DFT results

1. wurtzite AlN [P63mc], B on Al's site next to Y on Al's site, charge +1, spin 1/2, about Cs symmetry, nucleus: N with 4 Al at 1.86 to 1.89 Å, 2.92 Å from the atom with the most spin, mean of 2 alike: HSE06 a_iso(¹⁴N) 3.50 MHz, ¹⁴N dipolar HFCC A_dip (A∥ = A_iso + 2A_dip) 2.60 MHz, ¹⁴N quadrupole coupling constant e²qQ/h -0.22 MHz, electric field gradient asymmetry parameter 0.71, Voronoi atomic spin population ρ 0.044 electrons, site-projected net spin of s character (PAW sphere) 0.002 electrons
2. GaN, Sn_Ga–V_Ga pair, charge +1, spin 3/2, about Cs symmetry, nucleus: N with 3 Ga at 1.93 to 1.94 Å, with the most spin, mean of 2 alike: HSE06 (remark: the ground state is unsure) a_iso(¹⁴N) 11.9 MHz, ¹⁴N dipolar HFCC A_dip (A∥ = A_iso + 2A_dip) 13.0 MHz, ¹⁴N quadrupole coupling constant e²qQ/h 4.34 MHz, electric field gradient asymmetry parameter 0.03, Voronoi atomic spin population ρ 0.866 electrons, site-projected net spin of s character (PAW sphere) 0.024 electrons
3. h-BN, Si_B–V_N pair, at the measured lattice, charge +1, spin 1/2, about C2 symmetry, nucleus: N with 3 B at 1.42 to 1.47 Å, 1.42 Å from the atom with the most spin, mean of 2 alike: HSE06 a_iso(¹⁴N) 2.17 MHz, ¹⁴N dipolar HFCC A_dip (A∥ = A_iso + 2A_dip) 0.90 MHz, ¹⁴N quadrupole coupling constant e²qQ/h -0.54 MHz, electric field gradient asymmetry parameter 0.61, Voronoi atomic spin population ρ 0.005 electrons, site-projected net spin of s character (PAW sphere) 0.001 electrons
4. monoclinic ZrO2, N_O–Nb_Zr pair, charge +1, spin 1/2, on the O site with 3 Zr at a mean 2.09 Å, about C1 symmetry, nucleus: N with 1 Nb at 2.02 Å and 2 Zr at 2.19 to 2.25 Å, part of the defect and with the most spin: DD-PBE0 on HSE06 geometries (remark: this charge is never the stable one) a_iso(¹⁴N) 17.5 MHz, ¹⁴N dipolar HFCC A_dip (A∥ = A_iso + 2A_dip) 35.8 MHz, ¹⁴N quadrupole coupling constant e²qQ/h 6.03 MHz, Voronoi atomic spin population ρ 0.831 electrons
5. sinoite (Si2N2O), P_Si–P_Si pair, charge +1, spin 1/2, about C1 symmetry, nucleus: N with 1 P at 1.66 Å and 2 Si at 1.75 to 1.76 Å, 4.69 Å from the atom with the most spin: DD-PBE0 on HSE06 geometries (remark: this charge is never the stable one) a_iso(¹⁴N) 4.19 MHz, ¹⁴N dipolar HFCC A_dip (A∥ = A_iso + 2A_dip) 1.24 MHz, ¹⁴N quadrupole coupling constant e²qQ/h -3.13 MHz, Voronoi atomic spin population ρ 0.020 electrons
6. β-Si3N4 [P6_3/m, hexagonal], point defect Nb_Si, charge 0, spin 1/2, about Cs symmetry, nucleus: N with 2 Si at 1.71 Å and 1 Nb at 2.02 Å, 2.02 Å from the atom with the most spin: r2SCAN on HSE06 geometries (remark: in a test radical the isotropic part was over 25% off the all-electron value) a_iso(¹⁴N) 1.22 MHz, ¹⁴N dipolar HFCC A_dip (A∥ = A_iso + 2A_dip) 2.60 MHz